Crystal, System, Functional, Remark, Result
"H2O adsorbed on bare diamond(100), with symmetric dimers (2×1)", "coverage 0.99 per nm², intact", RPA@PBEsol//r2SCAN+rVV10, "this method missed its lab check; at best metastable, as a reacted form is lower in r2SCAN+rVV10", "electronic adsorption energy ΔE_ads, exothermic negative -0.15 eV"
"AlMe2Cl adsorbed on hydroxylated monoclinic HfO2(-111), with 2.3 terminal OH, 2.3 bridging OH and 2.3 H2O per nm²", "coverage 0.76 per nm², intact", rev-vdW-DF2//r2SCAN+rVV10, "not checked against measurements; counts from the monomer, though the vapour can be largely dimers; a bond of the surface opens", "electronic adsorption energy ΔE_ads, exothermic negative -1.91 eV"
"NiCp2 adsorbed on Si(100)-(2×1), with one OH and one H on each dimer, and every OH on the same side of the row", "coverage 0.85 per nm², intact", ωB97M-V//r2SCAN+rVV10, "not checked against measurements; at best metastable, as a reacted form is lower in r2SCAN+rVV10", "electronic adsorption energy ΔE_ads, exothermic negative -0.66 eV"
NH3 on Cl-precovered Rh(111) (7.0 Cl/nm²), 1.01 nm² cell, r2SCAN+rVV10//rev-vdW-DF2, the same calculation in rev-vdW-DF2 missed its lab check on clean surfaces; the slab's lower magnetic state isn't used, adsorbate binding energy (negative = attractive) -1.25 eV; shift in adsorption energy vs. the clean surface (positive if weaker) 0.01 eV
"MoO2Cl2 adsorbed on hydroxylated rutile SnO2(110), with 4.7 terminal OH and 4.7 bridging OH per nm²", "coverage 0.78 per nm², intact", HSE06-D3//r2SCAN+rVV10, not checked against measurements; depends on the slab's thickness, "electronic adsorption energy ΔE_ads, exothermic negative -1.10 eV"
MoO2F adsorbed on Mo(110) precovered with 7.1 C per nm², 1.12 nm² cell, rev-vdW-DF2, this method missed its lab check on clean surfaces; the surface itself rearranges; the layer has a lower arrangement that the search missed; the search may have missed a lower arrangement of the layer; may include a further rebuilding of the surface, adsorbate binding energy (negative = attractive) -5.80 eV; shift in adsorption energy vs. the clean surface (positive if weaker) -0.49 eV
SiClI3 adsorbed on Co/Si-terminated CoSi(100), -, optB88-vdW//rev-vdW-DF2, the same calculation in rev-vdW-DF2 missed its lab check; an adsorbate has partly split, "adsorbate binding energy (negative = attractive) -2.93 eV; reaction energy of formation from gaseous HCl, SiH4, HI and H2 -5.76 eV"
"RuCp2 adsorbed on fluorinated anatase TiO2(101), with 5.2 terminal F and 5.2 bridging F per nm²", "coverage 0.86 per nm², intact", HSE06-D3//r2SCAN+rVV10, "not checked against measurements; the program warned about an electronic state; the gap nearly closes, so it's sensitive to the cell and method", "electronic adsorption energy ΔE_ads, exothermic negative -0.68 eV"
"Si2Cl6/a-Si3N4 (4.3 NH2 nm⁻², 4.3 NH nm⁻²)", "coverage 0.86 per nm², intact", HSE06-D3//r2SCAN+rVV10, "not checked against measurements; one small patch, and a learned potential made the glass; the surface is metastable, as it has a lower form", "electronic adsorption energy ΔE_ads, exothermic negative -1.30 eV"
CO adsorbed on 4H-SiC(0001) with monolayer OH termination of the top Si atoms, "coverage 1.02 per nm², intact", RPBE-D3//r2SCAN+rVV10, not checked against measurements; an idealized termination, "electronic adsorption energy ΔE_ads, exothermic negative -0.13 eV"
"Co(CO)3(NO) adsorbed on the clean NiSi(010) surface, indexed in the Pnma setting with b shortest", "coverage 0.89 per nm², intact", r2SCAN+rVV10, "not checked against measurements; partly dissociated, with a bond stretched by over 18%; the thin slab distorts; the surface is metastable, as it has a lower form; a bond of the surface opens", "electronic adsorption energy ΔE_ads, exothermic negative -3.06 eV"
Zn(Me-amd)(C2H5) adsorbed on Ir(111), "Me-amd: N,N'-dimethylacetamidinate", RPBE//rev-vdW-DF2, the same calculation in rev-vdW-DF2 missed its lab check, "adsorbate binding energy (negative = attractive) -0.57 eV; formation energy taking Zn(s), CH4(g), NH3(g) and H2(g) as the reference states 6.87 eV"
SiBr3Cl adsorbed on Si-terminated tetragonal MoSi2(112), -, RPBE//rev-vdW-DF2, the same calculation in rev-vdW-DF2 missed its lab check, "adsorbate binding energy (negative = attractive) 0.26 eV; reaction energy of formation from gaseous HCl, SiH4, HBr and H2 -2.39 eV"
atomic O adsorbed on α-cristobalite SiO2(101) with 4.9 Cl per nm², coverage 0.61 per nm², ωB97M-V//r2SCAN+rVV10, "not checked against measurements; at best metastable, as a reacted form is lower in r2SCAN+rVV10; a bond of the surface opens", "electronic adsorption energy ΔE_ads, exothermic negative -0.77 eV; adsorption energy E_ads, with ½ E(O2) as the adsorbate reference 1.91 eV"
Al(C2H5)Br2 adsorbed on the Al-terminated Al3Ta(110) surface, -, RPBE//rev-vdW-DF2, the same calculation in rev-vdW-DF2 missed its lab check, "adsorbate binding energy (negative = attractive) -1.17 eV; formation energy taking Al(s), HBr(g), CH4(g) and H2(g) as the reference states -1.67 eV"
CH3OH on Ru(0001) with preadsorbed ethylbenzene (1.3 molecules/nm²), "1.59 nm² cell, PhEt: ethylbenzene", optB88-vdW//rev-vdW-DF2, the same calculation in rev-vdW-DF2 missed its lab check on clean surfaces, adsorbate binding energy (negative = attractive) -0.65 eV
Ru(EtCp)2 adsorbed on amorphous Al2O3 with 7.2 OH per nm², "coverage 0.45 per nm², intact", ωB97M-V//r2SCAN+rVV10, "not checked against measurements; one small patch, and a learned potential made the glass; the surface is metastable, as it has a lower form", "electronic adsorption energy ΔE_ads, exothermic negative -1.18 eV"
adsorption of NH2 on bare hexagonal La2O3(0001), "coverage 0.83 per nm², intact", rev-vdW-DF2//r2SCAN+rVV10, not checked against measurements, "electronic adsorption energy ΔE_ads, exothermic negative -0.73 eV"
H2S on the bare (001) surface of TiSi2 in the C54 structure, "coverage 0.64 per nm², intact", optB88-vdW, "not checked against measurements; the thin slab distorts; the surface is metastable, as it has a lower form; at best metastable, as a reacted form is lower in r2SCAN+rVV10", "electronic adsorption energy ΔE_ads, exothermic negative -0.93 eV"
hexafluorobutadiene adsorbed on bare NiAl(110), "coverage 1.08 per nm², intact", r2SCAN+rVV10, "this method missed its lab check; at best metastable, as a reacted form is lower in r2SCAN+rVV10", "electronic adsorption energy ΔE_ads, exothermic negative -0.51 eV"
NO adsorbed on N/Ti-terminated TiN(100), -, rev-vdW-DF2, this method missed its lab check, "adsorbate binding energy (negative = attractive) -1.90 eV; formation energy relative to NH3(g), H2O(g) and H2(g) 2.31 eV"
Ti(OiPr)4 adsorbed on bare monoclinic ZrO2(-111), "coverage 0.56 per nm², intact", r2SCAN+rVV10, "not checked against measurements; at best metastable, as a reacted form is lower in r2SCAN+rVV10", "electronic adsorption energy ΔE_ads, exothermic negative -3.76 eV"
"N2H4 on wurtzite-type ZnO(10-10) bearing 3.0 singly coordinated OH, 3.0 bridging OH and 3.0 molecular H2O per nm²", "coverage 0.75 per nm², intact", HSE06-D3//r2SCAN+rVV10, not checked against measurements, "electronic adsorption energy ΔE_ads, exothermic negative -0.72 eV"
"ZnEt2 adsorbed on GaN(0001), with NH2 on three in four of the top Ga atoms and NH3 on the rest", "coverage 0.95 per nm², intact", HSE06-D3//r2SCAN+rVV10, not checked against measurements; the slab has an unscreened polarization field, "electronic adsorption energy ΔE_ads, exothermic negative -0.60 eV"
HCl on the AlN(0001) surface with 3/4 ML NH2 and 1/4 ML NH3 on the top Al atoms, "coverage 1.00 per nm², intact", HSE06-D3//r2SCAN+rVV10, "not checked against measurements; the slab has an unscreened polarization field; at best metastable, as a reacted form is lower in r2SCAN+rVV10", "electronic adsorption energy ΔE_ads, exothermic negative -0.16 eV"
atomic H adsorbed on a free monolayer of h-BN, coverage 0.74 per nm², HSE06-D3//r2SCAN+rVV10, not checked against measurements, "electronic adsorption energy ΔE_ads, exothermic negative -0.03 eV; adsorption energy E_ads, with ½ E(H2) as the adsorbate reference 2.24 eV"
HN(CH3)2 adsorbed on Al3Sc(111) exposing both Al and Sc atoms, -, RPBE//rev-vdW-DF2, the same calculation in rev-vdW-DF2 missed its lab check, "adsorbate binding energy (negative = attractive) -0.49 eV; formation energy relative to CH4(g), NH3(g) and H2(g) 1.70 eV"
"SiF2 adsorbed on Si0.5Ge0.5(100)-(2×1), with one H on each dimer atom", "coverage 0.82 per nm², intact", r2SCAN+rVV10, "not checked against measurements; one random arrangement of the alloy; at best metastable, as a reacted form is lower in r2SCAN+rVV10", "electronic adsorption energy ΔE_ads, exothermic negative -0.48 eV"
O2 on a free-standing WS2 monolayer, "coverage 0.72 per nm², intact", r2SCAN+rVV10, not checked against measurements, "electronic adsorption energy ΔE_ads, exothermic negative -0.11 eV"
C2H5OH* on an otherwise adsorbate-free Ni(111) facet, "coverage 1.20 per nm², intact", vdW-DF2, the same calculation in r2SCAN+rVV10 missed its lab check, "electronic adsorption energy ΔE_ads, exothermic negative -0.51 eV"
SiH3Cl adsorbed on the Si-terminated Mo5Si3(110) surface, -, RPBE//rev-vdW-DF2, the same calculation in rev-vdW-DF2 missed its lab check, "adsorbate binding energy (negative = attractive) -0.55 eV; formation energy relative to SiH4(g), HCl(g) and H2(g) -1.23 eV"
Zr(NEt2)4 adsorbed on bare Cu(111), "coverage 0.67 per nm², intact", rev-vdW-DF2, the same calculation in r2SCAN+rVV10 missed its lab check, "electronic adsorption energy ΔE_ads, exothermic negative -1.32 eV"